gas-phase reaction P(iBu)3 → PH(iBu)2 + Me2C=CH2 by CCSD(T)//PBE0-D3(BJ) (remark: not checked against measurements) → 298 K reaction enthalpy 95.5 kJ/mol
the gas-phase reaction AlHI2 → AlI2 + H by PBE0-D3(BJ) (remark: not checked against measurements) → ΔHr(T = 298 K) 313.5 kJ/mol, ΔS at 298 K and 1 bar 115 J/(mol K)
gas-phase reaction Al(N(CH3)2)3 → AlH(N(CH3)2)2 + CH3NCH2 by r²SCAN-D4//PBE0-D3(BJ) (remark: not checked against measurements) → ΔHr(T = 298 K) 172.1 kJ/mol
ligand redistribution TiI₄(g) + AlH₃(g) → TiHI₃(g) + AlH₂I(g) by ωB97M-V//ωB97X-D3(BJ) (remark: not checked against measurements) → ΔHr(T = 298 K) 5.2 kJ/mol, reaction Gibbs free energy (T = 100 °C, p = 1 bar) -10.5 kJ/mol, reaction Gibbs free energy (T = 200 °C, p = 1 bar) -15.4 kJ/mol, reaction Gibbs free energy (T = 300 °C, p = 1 bar) -20.6 kJ/mol, reaction Gibbs free energy (T = 400 °C, p = 1 bar) -25.8 kJ/mol
ligand redistribution ScCl₃(g) + AlI₃(g) → ScCl₂I(g) + AlClI₂(g) by PBE0-D3(BJ)//ωB97X-D3(BJ) (remark: not checked against measurements) → ΔHr(T = 298 K) 2.9 kJ/mol
the gas-phase reaction CH2CHNCH2 → CH2NH + C2H2 by ωB97M(2)//PBE0-D3(BJ) (remark: not checked against measurements) → ΔHr(T = 298 K) 151.7 kJ/mol
gas-phase reaction Si2Cl6 → SiCl4 + SiCl2 by ωB97M(2)//PBE0-D3(BJ) (remark: not checked against measurements) → ΔHr(T = 298 K) 135.1 kJ/mol
gas-phase reaction BiH2(NiPr2) → BiH3 + iPrN=CMe2 by ωB97M-V//PBE0-D3(BJ) (remark: not checked against measurements) → 298 K reaction enthalpy 31.7 kJ/mol, reaction Gibbs energy, ΔrG, at T = 298 K and p = 1 bar -20 kJ/mol, reaction Gibbs energy, ΔrG, at T = 500 K and p = 1 bar -54 kJ/mol, reaction Gibbs energy, ΔrG, at T = 700 K and p = 1 bar -89 kJ/mol
gas-phase reaction Zn(N(CH3)2)(C2H5) → Zn(C2H5) + N(CH3)2 by CCSD(T)//PBE0-D3(BJ) (remark: not checked against measurements) → ΔHr(T = 298 K) 304.0 kJ/mol
the gas-phase silylation Ir(Me-amd)(CO)2 + SiH4 → Ir(SiH3)(CO)2 + HMe-amd, HMe-amd: N,N'-dimethylacetamidine, Me-amd: N,N'-dimethylacetamidinate by r²SCAN-D4//ωB97X-D3(BJ) (remark: not checked against measurements) → ΔHr(T = 298 K) 114.2 kJ/mol
the gas-phase silylation NbBr5 + Si2H6 → Nb(SiH3)Br4 + SiH3Br by r²SCAN-D4//ωB97X-D3(BJ) (remark: not checked against measurements) → ΔHr(T = 298 K) 19.7 kJ/mol
the gas-phase reaction SiH3(NsBu2) + NH3 → SiH2(NH2)(NsBu2) + H2 by r²SCAN-D4//PBE0-D3(BJ) → 298 K reaction enthalpy -55.5 kJ/mol
ligand redistribution Ir(CH₂CHCH₂)(CO)₃(g) + Al(CH₃)₃(g) → Ir(CH₃)(CO)₃(g) + Al(CH₂CHCH₂)(CH₃)₂(g) by ωB97M-V//ωB97X-D3(BJ) (remark: not checked against measurements) → ΔHr(T = 298 K) 47.2 kJ/mol, reaction Gibbs free energy (T = 100 °C, p = 1 bar) 36.5 kJ/mol, reaction Gibbs free energy (T = 200 °C, p = 1 bar) 33.2 kJ/mol, reaction Gibbs free energy (T = 300 °C, p = 1 bar) 29.8 kJ/mol, reaction Gibbs free energy (T = 400 °C, p = 1 bar) 26.4 kJ/mol
gas-phase reaction InMe2(vinyl) → InHMe2 + C2H2 by ωB97M(2)//PBE0-D3(BJ) (remark: not checked against measurements) → 298 K reaction enthalpy 155.7 kJ/mol
gas-phase reaction AlCpCl2 → AlCl2 + Cp by rev-vdW-DF2//PBE0-D3(BJ) (remark: not checked against measurements) → ΔHr(T = 298 K) 306.7 kJ/mol
gas-phase reaction Cu(hfac)2 → Cu(hfac) + hfac, hfac: hexafluoroacetylacetonate by ωB97M(2)//PBE0-D3(BJ) (remark: not checked against measurements) → ΔHr(T = 298 K) 288.2 kJ/mol